TiN (Fm-3m), He_i defect, at 1 bar He, assuming no compound formation by r2SCAN (remark: not checked against measurements) => log10 of the helium solubility (atoms per host atom) at 100 °C -75.8, log10 of the helium solubility (atoms per host atom) at 400 °C -45.0, log10 of the helium solubility (atoms per host atom) at 800 °C -30.7